Calculated properties

Formula, Symmetry, Theory, Remark, Result
cubic LaAl2, Fd-3m, RPBE + defect scattering theory, not checked against measurements; this defect holds the excess only above a site fraction of about 3e-05 at 400 °C, "residual resistivity per at.% of excess Al (dilute limit, with off-center Al on La's site as the compensating defect) 38.1 μΩ cm"
Os2Al3, I4/mmm, RPBE + defect scattering theory, not checked against measurements; spin-orbit coupling would change it, "residual resistivity per at.% of excess Al (dilute limit, with Al on Os's site as the compensating defect) 53.7 μΩ cm"
cubic AlPt, P213, PBEsol + defect scattering theory, "not checked against measurements; this defect holds the excess only below a site fraction of about 3e-07 at 400 °C; only the initial slope, as a whole at.% may add far less; spin-orbit coupling would change it", "residual resistivity per at.% of excess Al (dilute limit, with Pt vacancy as the compensating defect) 77.2 μΩ cm"
Al2Y, Fd-3m, r2SCAN + defect scattering theory, not checked against measurements; this defect holds the excess only below a site fraction of about 2e-11 at 400 °C, "residual resistivity per at.% of excess Al (dilute limit, with Y vacancy as the compensating defect) 61.1 μΩ cm"
PtAl2, Fm-3m, RPBE + defect scattering theory, not checked against measurements; this defect holds the excess only above a site fraction of about 6e-03 at 400 °C; spin-orbit coupling would change it, "residual resistivity per at.% of excess Al (dilute limit, with Al on Pt's site as the compensating defect) 3.93 μΩ cm"
hexagonal WAl5, P6322, PBEsol + defect scattering theory, "not checked against measurements; only the initial slope, as a whole at.% may add far less", "residual resistivity per at.% of excess Al (dilute limit, with Al on W's site as the compensating defect) 111 μΩ cm; residual resistivity per at.% of excess W (dilute limit, with W on Al's site as the compensating defect, at the 2b Al site) 55.3 μΩ cm"
cubic ZrAl3, Pm-3m, RPBE + defect scattering theory, not checked against measurements, "residual resistivity per at.% of excess Al (dilute limit, with Zr vacancy as the compensating defect) 12.8 μΩ cm"
cubic LuAl3, Pm-3m, r2SCAN + defect scattering theory, not checked against measurements, "residual resistivity per at.% of excess Al (dilute limit, with Lu vacancy as the compensating defect) 16.7 μΩ cm"